orthorhombic Ru5Mo2W [Fmm2] / HSE06 / electronic DOS in a window of about ±0.2 eV centered on the Fermi energy: 0.495 states/eV per atom